compound, space group, case, method, remark, result, experiment
Mg4Pt5Al, P4/mmm, -, DFT (r2SCAN), -, a-axis lattice constant 2.955 Å; unit-cell edge length c 17.47 Å, -
Ta2MoS5Se, Cm, -, r²SCAN+D3(BJ), -, a-axis lattice constant 5.716 Å; length of lattice vector b 9.880 Å; unit-cell edge length c 6.416 Å; theoretical density 6.689 g/cc; avg. NN distance r_NN 2.442 Å; interaxial angle β in the conventional cell 107.2 °, -
Si5CGe4, P1, "arsenic on the germanium site (site 4 of 4), sublattice concentration 1/12", DFT (r2SCAN), -, a-axis lattice constant 3.788 Å; length of lattice vector b 5.269 Å; unit-cell edge length c 9.993 Å; average nearest-neighbor distance at the doped site 2.018 Å; per-atom volume change ΔV/V_0 0.094 %, -
ringwoodite (Mg2SiO4), -, "indium on the magnesium site, sublattice concentration 1/16", DFT (r2SCAN), -, "a-axis lattice constant 8.130 Å; doped-site bond distance d_avg, averaged over the 6 nearest neighbours 2.257 Å; per-atom volume change ΔV/V_0 2.560 %", -
NbSe2, Cmcm, -, rVV10, -, a-axis lattice constant 3.507 Å; length of lattice vector b 6.066 Å; unit-cell edge length c 13.00 Å; theoretical density 6.022 g/cc; avg. NN distance r_NN 2.638 Å; average nearest-neighbor distance around Nb (CN = 6) 2.640 Å, NbSe2 (P63/mmc): density 6.3 g/cm³
CoAgAl2, P-3m1, "In substituting for Al, 1 in 18", DFT-PBEsol, -, "a-axis lattice constant 2.838 Å; unit-cell edge length c 8.155 Å; doped-site bond distance d_avg, averaged over the 3 nearest neighbours 2.568 Å; per-atom volume change ΔV/V_0 1.427 %", -
AgSnMnTe3, P21/m, -, DFT-PBEsol, -, a-axis lattice constant 7.961 Å; length of lattice vector b 4.057 Å; unit-cell edge length c 9.750 Å; theoretical density 7.396 g/cc; avg. NN distance r_NN 2.822 Å; interaxial angle β in the conventional cell 108.7 °, -
Ag5Cu4, Fmm2, -, DFT (r2SCAN), -, a-axis lattice constant 3.916 Å; length of lattice vector b 11.85 Å; unit-cell edge length c 11.45 Å; theoretical density 9.921 g/cc; avg. NN distance r_NN 2.623 Å; smallest interatomic separation 2.571 Å, -
Li2CO3, P63/mcm, -, hybrid DFT (HSE06), -, a-axis lattice constant 4.590 Å; unit-cell edge length c 5.324 Å, -
PtSeTe, C2/m, "vanadium on the platinum site (next to 6 Se), sublattice concentration 1/12", r²SCAN+D3(BJ), -, "a-axis lattice constant 12.55 Å; length of lattice vector b 3.889 Å; unit-cell edge length c 12.41 Å; doped-site bond distance d_avg, averaged over the 6 nearest neighbours 2.574 Å; per-atom volume change ΔV/V_0 0.015 %", -
TiMnCoGa, F-43m, -, DFT (r2SCAN), doubtful, a-axis lattice constant 6.003 Å, -
Ti2NbSi6, C222, -, DFT (r2SCAN), -, a-axis lattice constant 4.745 Å; length of lattice vector b 8.189 Å; unit-cell edge length c 6.568 Å; theoretical density 4.647 g/cc; avg. NN distance r_NN 2.559 Å; smallest interatomic separation 2.529 Å, -
Pb4SSe3, P4/mmm, "arsenic on the selenium site (site 2 of 2), sublattice concentration 1/12", DFT (r2SCAN), -, "a-axis lattice constant 4.315 Å; unit-cell edge length c 12.27 Å; doped-site bond distance d_avg, averaged over the 6 nearest neighbours 3.009 Å; per-atom volume change ΔV/V_0 -0.832 %", -
PdCu4Sb, F-43m, -, DFT (r2SCAN), -, a-axis lattice constant 6.916 Å, -
CdZnSn2As4, I-4, -, DFT (r2SCAN), -, a-axis lattice constant 5.991 Å; unit-cell edge length c 11.93 Å, -
Sc6ZnSnN8, P-42m, -, DFT (r2SCAN), -, a-axis lattice constant 4.878 Å; unit-cell edge length c 9.646 Å, -
CrFe17Ga6, C2, -, DFT-PBEsol, doubtful, a-axis lattice constant 9.677 Å; length of lattice vector b 8.800 Å; unit-cell edge length c 6.544 Å, -
Ba2AuO2I, R-3m, -, DFT (r2SCAN), -, a-axis lattice constant 4.381 Å; unit-cell edge length c 31.24 Å, -
FeMn2S4, Cm, "germanium on the manganese site (6-fold site), sublattice concentration 1/8", DFT-PBEsol, -, "a-axis lattice constant 11.84 Å; length of lattice vector b 6.791 Å; unit-cell edge length c 6.828 Å; doped-site bond distance d_avg, averaged over the 6 nearest neighbours 2.427 Å; per-atom volume change ΔV/V_0 1.419 %", -
CaCuSb, P63/mmc, "Bi substituting for Ca, 1 in 8", DFT (r2SCAN), -, "a-axis lattice constant 4.415 Å; unit-cell edge length c 8.380 Å; doped-site bond distance d_avg, averaged over the 12 nearest neighbours 3.308 Å; per-atom volume change ΔV/V_0 0.937 %", -
NaCa2TlI6, Amm2, "selenium on the iodine site (site 1 of 4), sublattice concentration 1/18", DFT (r2SCAN), -, "a-axis lattice constant 11.51 Å; length of lattice vector b 4.504 Å; unit-cell edge length c 14.85 Å; doped-site bond distance d_avg, averaged over the 4 nearest neighbours 2.988 Å; per-atom volume change ΔV/V_0 -1.563 %", -
SrRh6Sb3As, P-6m2, -, DFT (r2SCAN), -, a-axis lattice constant 7.514 Å; unit-cell edge length c 3.988 Å, -
Zr2PdSe6, C2/m, -, DFT (r2SCAN), -, a-axis lattice constant 10.43 Å; length of lattice vector b 3.738 Å; unit-cell edge length c 10.70 Å; theoretical density 6.416 g/cc; avg. NN distance r_NN 2.539 Å; interaxial angle β in the conventional cell 108.8 °, -
Bi2MoO6, P42/mnm, -, DFT (r2SCAN), -, a-axis lattice constant 5.029 Å; unit-cell edge length c 10.30 Å, -
Ca5GaGe2, I4/mcm, "silicon on the gallium site, sublattice concentration 1/4", DFT (r2SCAN), -, "a-axis lattice constant 7.741 Å; unit-cell edge length c 14.89 Å; doped-site bond distance d_avg, averaged over the 8 nearest neighbours 3.246 Å; per-atom volume change ΔV/V_0 -0.818 %", -
Ti4Fe4Co15Au, R3m, -, DFT (r2SCAN), doubtful, a-axis lattice constant 9.338 Å; unit-cell edge length c 11.77 Å, -
BSe, -, "carbon on the boron site in a sheet, sublattice concentration 1/32", DFT (r2SCAN), -, a-axis lattice constant 3.245 Å; thickness excluding van der Waals radii 3.587 Å; average nearest-neighbor distance at the doped site 1.623 Å; relative variation of the area per atom 0.077 %, -
AgNCO, Cmcm, "copper on the silver site, 12.5% Cu doping", HSE06+D3, -, "a-axis lattice constant 4.000 Å; length of lattice vector b 10.74 Å; unit-cell edge length c 5.799 Å; doped-site bond distance d_avg, averaged over the 2 nearest neighbours 1.905 Å; per-atom volume change ΔV/V_0 -2.096 %", -
Ga7PAs2Sb4, Cm, "selenium on the arsenic site (site 2 of 2), sublattice concentration 1/6", DFT (r2SCAN), -, "a-axis lattice constant 7.272 Å; length of lattice vector b 4.210 Å; unit-cell edge length c 23.97 Å; doped-site bond distance d_avg, averaged over the 4 nearest neighbours 2.624 Å; per-atom volume change ΔV/V_0 0.944 %", -
TiFeSi, P-62m, "aluminum on the silicon site (next to 3 Fe and 6 Ti), sublattice concentration 1/9", DFT-PBEsol, -, "a-axis lattice constant 6.399 Å; unit-cell edge length c 3.222 Å; doped-site bond distance d_avg, averaged over the 9 nearest neighbours 2.542 Å; per-atom volume change ΔV/V_0 0.610 %", -
Cu3P, P63cm, "As substituting for P, 1 in 6", DFT (r2SCAN), -, "a-axis lattice constant 6.943 Å; unit-cell edge length c 7.177 Å; doped-site bond distance d_avg, averaged over the 8 nearest neighbours 2.460 Å; per-atom volume change ΔV/V_0 1.588 %", -
Sc4Ir2PdZn, R-3m, -, DFT (r2SCAN), -, a-axis lattice constant 4.600 Å; unit-cell edge length c 22.58 Å, -